Calculated properties

the reaction Cu(hfac)(vtms)(g) + 3 Al(CH3)3(g) → CuAl2(s) + Al(hfac)(CH3)2(g) + vtms(g) + 7/3 CH3CCH(g) + 35/6 H2(g), hfac: hexafluoroacetylacetonate, vtms: vinyltrimethylsilane, SiC5H12 | ωB97M-V with measured sublimation enthalpies and rev-vdW-DF2's formation energy of the solid (remark: this method missed its lab check) | change in enthalpy on reaction, ΔH, at 298 K: 3.87 eV
bixbyite diindium trioxide [#206], C-Ge pair (C_O–Ge_In), charge +3, C1 symmetry, local vibrational mode: the 3rd highest of 4 | RPBE at r2SCAN's lattice (remark: its lab check passed, but had no case like this) | harmonic frequency: 816 cm⁻¹
polar orthorhombic ZrO2 (space group 29) with a cation-site Ti fraction of 6.25%, stress-free, Zr30Ti2O64 SQS supercell, one configuration | LDA (remark: not checked against measurements) | BH: 214 GPa | modulus of rigidity (Hill average): 107 GPa
the gas-phase ligand exchange MoOCl4 + SiH2I2 → MoOCl3I + SiH2ClI | CCSD(T)//ωB97X-D3(BJ) (remark: not checked against measurements; its basis overbinds saddles with such heavy atoms, so the barrier is probably too low) | singlet TS enthalpy relative to isolated reactants (T = 298 K): 63.1 kJ mol⁻¹
gas-phase EI fragmentation PtOBr2 + e⁻ → [PtBr2]⁺ + O + 2e⁻ | ωB97M-V//ωB97X-D3(BJ) (remark: not checked against measurements; a ground state's spin is unsure) | thermodynamic threshold energy at 0 K: 12.49 eV
amorphous mixed oxide of indium, gallium and zinc in the atomic proportions 1:1:2, Zn atom (bonded to 4 O; 3.44 Å from the defect) at an O vacancy (charge +2; the missing O was bonded to 1 In and 3 Zn; nearest metals In at 2.1 Å, Zn at 2.3 Å, Zn at 2.5 Å, Zn at 2.8 Å and Ga at 3.4 Å) | HSE06 on r2SCAN geometries (remark: such values missed their lab check; a learned potential made the glass) | C_Q (e²qQ/h) of ⁶⁷Zn: 10.4 MHz
decomposition of adsorbed W(CH2)(CH3) to adsorbed W(CH3) and adsorbed CH2 on the W(110) surface | harmonic transition-state theory on RPBE//rev-vdW-DF2 | log10 kf(200 °C) in s⁻¹: 10.6 | log10 kf(300 °C) in s⁻¹: 11.3 | log10 kf(400 °C) in s⁻¹: 11.8 | log₁₀(k_−1/s⁻¹), reverse step, per site with θ = 1 for each reacting adsorbate, T = 300 °C: 7.6
cassiterite (tin(IV) oxide), W at an interstitial site | HSE06 (remark: a lower state may be missing; spin-orbit coupling matters here, and is left out; less sure for a partly filled d or f shell; the host's gap may be too narrow; this method missed its lab check) | trap level Et − Ev (+3/+4): 2.10 eV | trap depth Ec − Et (+3/+4): 0.76 eV
monoclinic HfO2 [P21/c], interstitial Ca, in the lowest form on its migration path | r²SCAN (remark: a rival form or path lies close; not checked against measurements) | relaxation volume in charge state +2 with the Fermi level at the valence band maximum: 14.7 Å3 | trace of the relaxation volume tensor for q = +2, EF at the CBM: 16.4 Å3
rutile-type TiO2, (111) layer locked in plane to the RuO2 lattice, single-domain monoclinic Cm, parent rutile cell with b ≥ a, all lattice vectors held fixed, 0 K | PBEsol (remark: the same calculation in r2SCAN+rVV10 missed its lab check; a very soft mode makes the permittivity uncertain normal to the film; its symmetry isn't settled; undoped rutile TiO2 comes out much too soft) | lowest principal static k-value: 85.4 | intermediate principal value of the static permittivity tensor: 185 | lower bound on the highest principal static permittivity: 560
a single Cu adatom at a close-packed step, with Mn in every second site of its edge, of Cu(100) | r2SCAN+rVV10 (remark: this method missed its lab check on metal adatoms; the added element's arrangement is assumed) | step-foot adsorption energy, E_ads = E(slab+atom) − E(slab) − E(atom): -3.950 eV
diamond cubic elemental silicon, Zn on a lattice site, neutral defect with 2 unpaired electrons, concentration 1 × 10²⁰ cm⁻³ | PBEsol (partly with r2SCAN force constants) + T-matrix and Boltzmann transport (remark: the same calculation in r2SCAN missed its lab check; leaves out scattering by the defect's spin or reorientation; rough, as its electronic state depends on the k-points) | average phonon-defect relaxation rate 1/τ at 1 THz, force-constant change only: 0.39 ns⁻¹ | average phonon-defect relaxation rate 1/τ at 1.5 THz, force-constant change only: 2.2 ns⁻¹ | average phonon-defect relaxation rate 1/τ at 2 THz, force-constant change only: 8.8 ns⁻¹ | average phonon-defect relaxation rate 1/τ at 3 THz, force-constant change only: 130 ns⁻¹ | average phonon-defect relaxation rate 1/τ at 4 THz, force-constant change only: 110 ns⁻¹ | average phonon-defect relaxation rate 1/τ at 6 THz, force-constant change only: 93 ns⁻¹
gas-phase dissociation MoMeF → MoMe + F | r2SCAN-D4//ωB97X-D3(BJ) (remark: not checked against measurements) | D_0: 5.19 eV
(Mg, Si)-codoped w-AlN with Mg on 8.33% and Si on 8.33% of cation sites, (0001) film, +1% biaxial strain, one Al40Mg4Si4N48 SQS | PBEsol (remark: not checked against measurements) | a lattice parameter: 3.150 angstrom | c-axis lattice constant: 4.961 angstrom
interface-adjacent O vacancy in the Al2O3/4H-SiC(0001) heterostructure, 4.8 Å from the Si-face 4H-SiC (0001) interface (interface 1) into the amorphous Al2O3, bonded to 4 Al | r²SCAN (remark: one site in one model; shallow levels aren't counted; a lower structure may be missing) | trap charge state in equilibrium with EF at Ev of 4H-SiC: 2 e | stable charge state at the CBM of 4H-SiC: 0.00 e
amorphous Al2O3 (7.2 F nm⁻²), reaction AlI2* + F* + HI(g) → AlI3* + HF(g) at a top Al atom (originally bonded to 2 O and 2 F), surface area of 1.11 nm² per cell | r2SCAN+rVV10 (remark: not checked against measurements; a state may be metastable; one patch of a glass that a learned potential made; the surface is metastable, as it has a lower form) | ligand uptake energy (negative = exothermic): 1.40 eV
gas-phase dissociation Si(OMe)3(OEt) → Si(OMe)3 + OEt | PBE0-D3(BJ)//ωB97X-D3(BJ) (remark: not checked against measurements; a structure keeps a stray imaginary mode) | D_0: 5.00 eV
wurtzite AlN [P63mc], Zn migration by the interstitial mechanism, path: the lowest for long-range travel within one plane, charge +2 | r²SCAN (remark: a rival form or path lies close; not checked against measurements) | migration volume ΔVm = ∂Em/∂P: 3.1 Å3 | slope of migration energy vs. tensile biaxial strain in the (001) plane: 50 meV/% | minimum strain derivative of the migration barrier over orientations, uniaxial stress along [100] (tensile strain positive): 16 meV/% | largest (most positive) strain coefficient of the migration energy among orientations, under uniaxial tension along [100]: 22 meV/%
extra Zn atom in organosilicate glass (SiCOH) with CH2 as a quarter of its bridges, q = +2, EF = Eg/2 above the VBM, average of the lowest-energy sites of all cells | DD-PBE0 on r2SCAN geometries (remark: not checked against measurements; the glass is a bond-switching model) | dissolution energy with respect to a free Zn atom: 1.89 eV
CH2NHC_ad → CH2NC_ad + H_ad on δ-Ni2Si (100) (Ni-terminated, axes b < a < c) | RPBE//rev-vdW-DF2 | reaction barrier measured from the adsorbed reactant: 0.82 eV
outward hopping of atomic C at the Ru(0001) facet, C areal density 1.7 nm⁻², from the energetically preferred site 2.15–4.3 Å below the surface to that in the top 2.15 Å | RPBE on rescaled rev-vdW-DF2 geometries | overall energy barrier without zero-point correction: 1.87 eV
sulfur at the Σ13 (431)[-111] symmetric tilt boundary of body-centered cubic Mo, lowest-energy site, one solute atom per 1.01 nm² | r²SCAN | shortest S-Mo distance from the solute: 2.31 angstrom | Bader charge on the S solute atom: -1.24 e | Voronoi polyhedral volume of the S solute atom: 13.0 Å3
bond scission in a free SnH(OH)3 molecule to form SnH(OH)2 and OH | ωB97M-V//ωB97X-D3(BJ) (remark: not checked against measurements) | D_0: 3.89 eV
beta-gallium sesquioxide [#12], missing Ga atom, charge -2, spin 1/2, on the Ga site with 4 O at a mean 1.84 Å, about Cs symmetry, nucleus: Ga with 4 O at 1.83 to 1.87 Å, 4.29 Å from the atom with the most spin | DD-PBE0 on HSE06 geometries (remark: the state is in doubt; the isotropic part lacks core polarization) | Fermi contact term for ⁶⁹Ga: -3.93 MHz | axial hyperfine coupling constant b of ⁶⁹Ga (with A∥ = a + 2b): 0.37 MHz
the gas-phase dissociative ionization e⁻ + CH2FCF3 → CF3 + CH2F⁺ + 2 e⁻, parent molecule: 1,1,1,2-tetrafluoroethane | r2SCAN-D4//ωB97X-D3(BJ) | thermodynamic threshold energy at 0 K: 13.05 eV
cubic Al3Zr (zirconium trialuminide) [#221], N at an interstitial site | RPBE (remark: not checked against measurements) | relative formation energy of N (most stable site = 0) under extreme Al-rich conditions, at which a native defect forms at no energy cost: 0.33 eV | relative formation energy of N (most stable site = 0) under extreme Zr-rich conditions, at which a native defect forms at no energy cost: 0.18 eV | formation energy relative to the most stable N site, at the midpoint of the chemical potential range: 0.00 eV
gaseous Ti(tBu)Cl3, name: (tert-butyl)trichlorotitanium | ωB97M-V//ωB97X-D3(BJ) (remark: the ion is at best metastable) | E(cation//cation) − E(cation//neutral): -0.70 eV
reaction 3 NiCp2(g) + 2 SiCl4(g) + 7 H2(g) → Ni3Si2(s) + 6 CpH(g) + 8 HCl(g) | optB88-vdW//rev-vdW-DF2 (remark: this method missed its lab check, putting depositions too far uphill) | reaction energy (electronic): 1.22 eV | Gibbs free energy of reaction at 200 °C and 1 bar partial pressure of each gas: -0.36 eV | Gibbs free energy of reaction at 300 °C and 1 bar partial pressure of each gas: -0.78 eV | Gibbs free energy of reaction at 400 °C and 1 bar partial pressure of each gas: -1.16 eV
amorphous mixed oxide of indium, gallium and zinc in the atomic proportions 1:3:6, H atom (neighbours Ga at 1.60 Å (which has 3 O), Zn at 2.22 Å (4 O); nearest O at 2.63 and 2.79 Å) at an O vacancy holding one H (charge +1; as H on metal; the missing O was bonded to 1 Ga and 3 Zn; nearest metals Ga at 1.7 Å, Zn at 2.1 Å, Zn at 2.4 Å, Zn at 2.8 Å and Zn at 3.3 Å) | LAK on r2SCAN geometries (remark: such values missed their lab check, which had only other elements; a learned potential made the glass) | ²H quadrupole coupling constant C_Q: 0.066 MHz | quadrupolar asymmetry: 0.09
C interstitial near the SiO2/4H-SiC(1-100) interface, 3.9 Å into the 4H-SiC from interface 1, bonded to 1 C + 2 Si at charge +2, bonded to 1 C + 3 Si at charge -2 | HSE06 (remark: one site in one model; this method missed its lab check; includes rebonding) | fixed-geometry -2 → -1 level above the valence-band edge of 4H-SiC: 2.34 eV | lattice relaxation energy following the vertical -2 → -1 transition: 0.55 eV | ΔQ = (Σ mi ΔR_i²)^½ between charge states -1 and -2: 5.8 amu^½ Å
non-crystalline InGaZnO4, O atom (bonded to 1 In and 2 Ga; 3.77 Å from the defect) at an O vacancy (charge +2; the missing O was bonded to 3 In and 1 Ga; nearest metals In at 2.1 Å, Ga at 2.3 Å, In at 2.5 Å, In at 3.0 Å and Ga at 3.3 Å) | r²SCAN (remark: such values missed their lab check; a learned potential made the glass; includes a lasting rearrangement of the glass) | ¹⁷O quadrupolar coupling constant C_Q: 5.27 MHz | quadrupolar asymmetry: 0.10
gas-phase reaction GaMe2(NHtBu) → GaMe2(NH2) + Me2C=CH2 | transition-state theory on r2SCAN-D4//PBE0-D3(BJ) (remark: not checked against measurements) | lg(k∞/s⁻¹) at T = 200 °C: -17.4 | lg(k∞/s⁻¹) at T = 300 °C: -12.0 | lg(k∞/s⁻¹) at T = 400 °C: -8.2